DFT results

| Formula | Symmetry | Case | Method | Remark | Result |
|---|---|---|---|---|---|
| bulk LaF3 | P-3c1 | etch reaction LaF3(s) + 2 C2H6(g) → LaF(C2H5)2(g) + 2 HF(g) | HSE06-D3(BJ)//r2SCAN+rVV10 | only r2SCAN+rVV10 has a lab check's verdict | overall energy of reaction per atom etched 9.77 eV |
| clean Si(001)-(2×1) surface, ε$_{xx}$ = ε$_{yy}$ = +1.5% | - | reaction Al (second layer) + Si (top layer) → Al (top layer) + Si (second layer) (direct exchange between the top two layers; the two bonded atoms swap places directly, with no adatom or vacancy to help), 2.44 nm² cell | rev-vdW-DF2//r2SCAN+rVV10 | not checked against measurements; a bare dimer is flat rather than buckled in some state; on this stretched face a flat dimer may be lower | activation energy E$_a$ 1.43 eV; activation energy for the back reaction 1.79 eV |